Simulation summary

C₁₆H₁₀O₄ (space group P2₁/c) / r2SCAN + SOC / valence spin splitting: 0.00 meV / valence spin splitting coefficient α: 0.00 eV Å / conduction spin splitting: 0.00 meV / conduction spin splitting coefficient α: 0.00 eV Å
K2HfSeS2 (space group Cmcm) / r2SCAN + SOC / valence spin splitting: 0.00 meV / valence spin splitting coefficient α: 0.00 eV Å / conduction spin splitting: 0.00 meV / conduction spin splitting coefficient α: 0.00 eV Å
LiTlMgF₆ (space group P4₂nm) / r2SCAN + SOC / valence spin splitting: 0.00 meV / conduction spin splitting: 0.00 meV
LiVN₂ (space group Pna2₁) / r2SCAN + SOC / valence spin splitting: 0.00 meV / conduction spin splitting: 3 meV
HgZnCl₂ (space group I4/mcm) / r2SCAN + SOC / valence spin splitting: 0.00 meV / valence spin splitting coefficient α: 0.00 eV Å / conduction spin splitting: 0.00 meV / conduction spin splitting coefficient α: 0.00 eV Å
Sr3Ga2ZrO8 (space group P-3m1) / r2SCAN + SOC / valence spin splitting: 0.00 meV / valence spin splitting coefficient α: 0.00 eV Å / conduction spin splitting: 0.00 meV / conduction spin splitting coefficient α: 0.00 eV Å
Tl2NbSCl5 (space group I4mm) / r2SCAN + SOC / valence spin splitting: 0.00 meV / valence spin splitting coefficient α: 0.07 eV Å / conduction spin splitting: 0.00 meV
AcHBrCl (space group R3m) / r2SCAN + SOC / valence spin splitting: 140 meV / conduction spin splitting: 0.00 meV
C₁₂H₁₀Br₂N₂ (space group P2₁/c) / r2SCAN + SOC / valence spin splitting: 0.00 meV / valence spin splitting coefficient α: 0.00 eV Å / conduction spin splitting: 0.00 meV / conduction spin splitting coefficient α: 0.00 eV Å
RbSc(SeO₃)₂ (space group P6₃mc) / r2SCAN + SOC / valence spin splitting: 1 meV / conduction spin splitting: 0.00 meV
RbGaAs (space group C2/m) / r2SCAN + SOC / valence spin splitting: 0.00 meV / valence spin splitting coefficient α: 0.00 eV Å / conduction spin splitting: 0.00 meV / conduction spin splitting coefficient α: 0.00 eV Å
SiH₂ClF (space group Cmc2₁) / r2SCAN + SOC / valence spin splitting: 0.00 meV / conduction spin splitting: 0.00 meV